{"compound": "Al2S3 (aluminum sulfide)", "space_group": "Cc, monoclinic", "method": "r2SCAN meta-GGA", "κL along a at 300 K (BTE, r2SCAN) [W/m·K]": 10.23, "b-axis κl at T = 300 K obtained by solving the BTE with the r²SCAN functional [W/m·K]": 8.22, "c-axis phonon thermal conductivity κph at T = 300 K (Boltzmann transport equation, r²SCAN meta-GGA) [W/m·K]": 13.08, "Λ at κ_cum/κL = 0.5 (r2SCAN phonon BTE, 300 K) [nm]": 83.1, "isotope-pure κph at T = 300 K, averaged over directions (BTE, r2SCAN) [W/m·K]": 10.03, "r2SCAN BTE 4ph share of heat-carrying phonon scattering at T = 300 K [%]": 11.7}
{"compound": "intermetallic K4Pd", "space_group": "Cmcm, orthorhombic", "method": "r²SCAN+rVV10", "current spin polarization P (majority minus minority) [%]": 0.00, "rms Fermi velocity [10⁵ m/s]": 5.97, "minimum plasma frequency over all directions [eV]": 2.29, "resistivity scaling figure of merit ρ0 × λ [10⁻¹⁶ Ω m²]": 33.9, "best-axis ρλ product [10⁻¹⁶ Ω m²]": 24.1, "ρλ along the worst axis [10⁻¹⁶ Ω m²]": 56.7}
{"compound": "molybdenum chromium carbide (MoCr2C)", "space_group": "Cmcm, orthorhombic", "method": "r2SCAN meta-GGA", "mass per unit volume [g/cc]": 8.41, "energy relative to competing phases [meV/atom]": 161, "cohesive energy [eV/atom]": 4.96, "density of states at the Fermi energy [per eV per atom]": 0.67}
{"compound": "Nb4SiC3 MAX phase", "system": "spin-orbit: if heavy", "method": "r2SCAN meta-GGA", "ωln [meV]": 24.9, "clean-limit London penetration depth (r2SCAN, with any spin-orbit correction) [nm]": 63, "ξ_clean (r²SCAN, incl. spin-orbit coupling correction, if any) [nm]": 31, "spread of the SC gap Δ(k) over the FS (r2SCAN, incl. any SOC correction) [%]": 22, "electron–phonon coupling constant times mean square phonon energy (r2SCAN, including any spin–orbit correction) [meV²]": 1106}
{"compound": "CaP3NOF18", "space_group": "P1, triclinic", "system": "element: O", "method": "BSE on r²SCAN", "E_CBM − E_peak for the first O K-edge XANES peak (BSE) [eV]": 8.8, "O K-edge linear dichroism [Mb]": 15.63}
{"compound": "InGaSeS", "space_group": "P63mc", "method": "an independent-particle absorption spectrum (r²SCAN, shifted to HSE06's gap)", "calculated absorption onset relative to the band gap [eV]": 0.14, "birefringence Δn at 589 nm": 0.153, "real refractive index (589 nm)": 2.87}
{"compound": "zinc beryllium telluride (ZnBe3Te4)", "space_group": "P-43m, cubic", "system": "temperature: 300", "method": "Boltzmann equation in PET-MAD, on a structure that the potential relaxed and DFT didn't", "average phonon thermal conductivity at 300 K from Boltzmann transport with an ML potential [W/m·K]": 26.77, "largest principal value of the lattice thermal conductivity tensor at 300 K (machine learning interatomic potential, phonon BTE) [W/m·K]": 26.77, "lattice thermal conductivity along the least conductive direction at 300 K (BTE, machine-learned potential) [W/m·K]": 26.77, "MLIP-based Boltzmann-transport lattice thermal conductivity anisotropy (highest/lowest direction) at 300 K": 1.00, "direction-averaged LTC in the isotopically pure limit at 300 K (MLP-based phonon BTE) [W/m·K]": 29.76, "average phonon linewidth-to-frequency ratio at 300 K from the Boltzmann transport equation with a machine-learned interatomic potential [%]": 0.50}
{"compound": "half-Heusler HfRhBi", "method": "Meep, on r²SCAN+rVV10 with the gap of HSE06", "extinction ratio of the wire grid at 365 nm [dB]": 56.8, "WGP transmission T (λ = 365 nm) [%]": 57}
{"compound": "intermetallic WMo2Tc3Al", "space_group": "P4/mmm, tetragonal", "system": "spin-orbit: if heavy", "method": "the Boltzmann equation for a metal (on r²SCAN's electron-phonon coupling, with PBEsol's spin-orbit correction)", "resistivity due to phonon scattering at 300 K, calculated with the r2SCAN functional and any correction for spin-orbit interaction [micro-ohm cm]": 21.31, "phonon contribution to the resistivity at T = 300 K along the best-conducting axis [micro-ohm cm]": 15.05, "electrical resistivity anisotropy ratio (max/min)": 8.38, "electronic mean free path ℓ at T = 300 K from r²SCAN, with any spin–orbit coupling correction included [nm]": 12.4, "Drude momentum relaxation time of electrons at 300 K in r2SCAN, with any spin-orbit coupling correction included [fs]": 15.4, "r2SCAN resistivity of a square wire of width 8 nm at 300 K, including any spin-orbit correction [micro-ohm cm]": 25.5}
{"compound": "AsP", "space_group": "R3m, rhombohedral", "method": "r²SCAN+rVV10", "E_f [eV/atom]": 0.10}
{"compound": "niobium vanadium silicide (Nb2V4Si5)", "space_group": "Ibam, orthorhombic", "method": "r2SCAN meta-GGA", "mass per unit volume [g/cc]": 5.89, "cohesive energy [eV/atom]": 5.68, "density of states at the Fermi energy [per eV per atom]": 0.612}
{"compound": "SiC2 (silicon dicarbide)", "space_group": "P42/mmc, tetragonal", "method": "r2SCAN meta-GGA", "mass per unit volume [g/cc]": 2.03, "energy relative to competing phases [meV/atom]": 706, "cohesive energy [eV/atom]": 6.13, "density of states at the Fermi energy [per eV per atom]": 0.14}
{"compound": "LaY3Rh3PtSbTe3", "space_group": "Amm2, orthorhombic", "system": "temperature: 600, bands: hse06, carriers: holes, doping: 19", "method": "AMSET without the carriers' screening of phonons (r²SCAN's bands fitted to HSE06's, with spin-orbit coupling)", "hole mobility at 600 K (AMSET) [cm2/V·s]": 258, "second-best-axis μp at 600 K computed with AMSET [cm2/V·s]": 252, "Fröhlich scattering fraction for holes in the impurity-free crystal at 600 K [%]": 98, "inverse hole lifetime due to polar phonons in the impurity-free crystal at 600 K [per ps]": 26.1, "μh (p = 10¹⁹ cm⁻³, 600 K, AMSET) [cm2/V·s]": 185, "σ (p = 10¹⁹ cm⁻³, 600 K, AMSET) [S/cm]": 297}
{"compound": "molybdenum manganese germanide (Mo2Mn3Ge3)", "space_group": "P63/mcm, hexagonal", "method": "r2SCAN meta-GGA", "E_f [eV/atom]": -0.14}
{"compound": "rubidium copper tantalum telluride (RbCu2TaTe4)", "space_group": "Pma2, orthorhombic", "method": "r2SCAN meta-GGA", "calculated electronic band gap [eV]": 1.31}
{"compound": "indium gallium carbide (In2GaC)", "space_group": "P21/c, monoclinic", "method": "r2SCAN meta-GGA", "current spin polarization P (majority minus minority) [%]": 0.00, "largest principal value of the plasma frequency tensor [eV]": 6.59, "resistivity scaling figure of merit ρ0 × λ [10⁻¹⁶ Ω m²]": 18.1, "best-axis ρλ product [10⁻¹⁶ Ω m²]": 11.3, "rms Fermi velocity [10⁵ m/s]": 8.76, "plasma energy along the b direction [eV]": 6.31}
{"compound": "Heusler Co2FeSn (100) surface", "method": "r2SCAN meta-GGA", "surface formation energy [J m⁻²]": 1.67}
{"compound": "AlTa8IO25 (121) surface", "space_group": "I-4, tetragonal", "method": "r2SCAN meta-GGA", "remark": "may be polar", "surface formation energy [J m⁻²]": 0.99}
{"compound": "magnesium aluminum telluride (MgAl2Te4)", "space_group": "R-3m, rhombohedral", "method": "r²SCAN+rVV10", "E_f [eV/atom]": -0.66}
{"compound": "ordered Ga0.25Al0.75N", "space_group": "Pm, monoclinic", "method": "r2SCAN meta-GGA", "magnetic moment [μB/atom]": 0.00}
{"compound": "CaMg3Cu20CdZn15", "space_group": "R3m", "method": "r2SCAN meta-GGA", "shear elastic modulus [GPa]": 32, "Young's modulus (Y) [GPa]": 88}
{"compound": "PbSn2GeTe4", "space_group": "Cm", "system": "temperature: 300", "method": "r²SCAN+rVV10", "c-axis phonon thermal conductivity κph at T = 300 K (Boltzmann transport equation, r²SCAN meta-GGA) [W/m·K]": 1.00}
{"compound": "cesium thallium tin sulfide (CsTlSn2S3)", "space_group": "C2, monoclinic", "system": "(31-1) surface plane", "method": "r²SCAN+rVV10", "surface formation energy [J m⁻²]": 0.31}
{"compound": "Ir6Sn5Bi", "space_group": "P-62m", "method": "r2SCAN meta-GGA", "line resistivity at 8 nm linewidth and 300 K (square cross-section, r2SCAN) [micro-ohm cm]": 25.9}